{"compound": "TlAg2RhBr6", "space_group": "R-3", "method": "r2SCAN+SOC", "r2SCAN gap with SOC [eV]": 1.29}
{"compound": "YNi3B", "space_group": "Imma", "method": "DFT (r2SCAN)", "formation energy from the elements [eV/atom]": -0.5}
{"compound": "rhombohedral Ga4RhRu2Sc", "space_group": "R-3m, no. 166", "method": "DFT (r2SCAN)", "nearest-neighbour bond length d(Rh–Ga) [angstrom]": 2.54, "nearest-neighbour bond length d(Ru–Ga) [angstrom]": 2.58, "nearest-neighbour bond length d(Sc–Ga) [angstrom]": 2.71}
{"compound": "rhombohedral Ag3Bi3S8Ti", "space_group": "R-3m, no. 166", "method": "DFT (r2SCAN)", "G [GPa]": 19.7, "Young modulus [GPa]": 53.4, "lateral contraction ratio ν": 0.35, "crystal density [g/cm3]": 6.09, "bulk modulus under hydrostatic loading [GPa]": 59.1, "Ranganathan–Ostoja-Starzewski anisotropy index": 1.9}
{"compound": "trigonal InO9Sr3Ti2", "space_group": "P-3m1, no. 164", "method": "DFT (r2SCAN)", "formation energy from the elements [eV/atom]": -3.0}
{"compound": "cubic Ag3Sn", "space_group": "Fm-3m, no. 225", "method": "DFT (r2SCAN)", "unscreened free-electron (Drude) plasma energy [eV]": 6.66, "ħω of the lowest plasmon [eV]": 10.73, "Q_LSP (−ε′/ε″) at 633 nm": 0.20, "solar energy absorption of an opaque layer [%]": 33, "T_vis of a 10 nm film [%]": 17, "average interband ε₂ between 800 and 2500 nm": 21}
{"compound": "rhombohedral AgCuGa2Sc4", "space_group": "R-3m, no. 166", "method": "DFT (r2SCAN)", "3d-projected local density of states at the Fermi level per eV per scandium atom": 0.83, "3d-projected local density of states at the Fermi level per eV per copper atom": 0.10, "4d-projected local density of states at the Fermi level per eV per silver atom": 0.069, "4s-projected local density of states at the Fermi level per eV per gallium atom": 0.007, "4p-projected local density of states at the Fermi level per eV per gallium atom": 0.11}
{"compound": "tetragonal P2Ru2Y", "space_group": "I4/mmm, no. 139", "method": "DFT (r2SCAN)", "imaginary part of the interband dielectric function at 0.5 eV": 27, "imaginary part of the interband dielectric function at 0.75 eV": 23, "imaginary part of the interband dielectric function at 1 eV": 26, "imaginary part of the interband dielectric function at 1.25 eV": 20, "imaginary part of the interband dielectric function at 1.5 eV": 15, "imaginary part of the interband dielectric function at 2 eV": 14}